{"compound": "B2PAs", "space_group": "Pmc2_1, orthorhombic", "method": "PBEsol", "lowest zone-center optical phonon frequency (negative if imaginary) [cm^-1]": 137.3}
{"compound": "CdAg2GeS2Te2", "space_group": "Fmm2, orthorhombic", "method": "HSE06", "atomic volume [Å^3/atom]": 27.6}
{"compound": "PbLi2SSe2", "space_group": "Cmc2_1, orthorhombic", "method": "HLE16", "conduction-band effective mass [m0]": 1.61}
{"compound": "cesium rubidium indium fluoride Cs2RbInF4", "space_group": "P2/m, monoclinic", "method": "HSE06", "lowest zone-center optical phonon frequency (negative if imaginary) [cm^-1]": -85.58}
{"compound": "barium cadmium bismuth arsenide Ba2CdBiAs", "space_group": "Cmc2_1, orthorhombic", "method": "r2SCAN", "atomic volume [Å^3/atom]": 36.4}
{"compound": "CdPb4STe4", "space_group": "R-3m, rhombohedral", "method": "PET-OMat-S (machine-learned potential)", "elastic stiffness c44 [GPa]": 15.78, "isotropic Poisson ratio (VRH)": 0.350, "longitudinal sound velocity v_l (polycrystalline) [km s⁻¹]": 2.769, "polycrystalline shear wave velocity [km s⁻¹]": 1.329, "Debye temperature Θ_D from the average sound velocity [K]": 139.8}
{"compound": "CdCu2SiSe4", "space_group": "I-42m, tetragonal", "method": "optB88-vdW", "remark": "doubtful: the gap is so narrow that the bands may be inverted", "orientationally averaged effective hole mass (harmonic average) [m0]": 0.118}
{"compound": "magnesium nickel oxide Mg2NiO3", "space_group": "Immm, orthorhombic", "system": "-1.5% uniaxial strain along [100]", "method": "OFR2", "atomic volume [Å^3/atom]": 9.0}
{"compound": "strontium sulfide SrS3", "space_group": "Aea2, orthorhombic", "system": "on the lattice of BaS3", "method": "PBEsol+D3(BJ)", "remark": "without LO-TO splitting", "ω_max(Γ) [cm^-1]": 456}
{"compound": "cobalt platinum palladium silicide Co2PtPdSi2", "space_group": "P4mm, tetragonal", "system": "+1.5% uniaxial strain along [110]", "method": "r2SCAN", "lowest zone-center optical phonon frequency (negative if imaginary) [cm^-1]": 88.94}
{"compound": "CdHgTe2", "space_group": "P3m1", "method": "MN15-L", "theoretical band gap [eV]": 0.16}
{"compound": "ordered GaP0.2Sb0.8", "space_group": "R3m, rhombohedral", "method": "r2SCAN", "lowest zone-center optical phonon frequency (negative if imaginary) [cm^-1]": 36.53}